YbAc2Mg (space group Fm-3m) by r2SCAN → DOS at the Fermi level (SOC included) 1.18 per eV per atom
La6Bi5Te (space group C2/m) by r2SCAN+rVV10 → DOS at the Fermi level (SOC included) 0.25 per eV per atom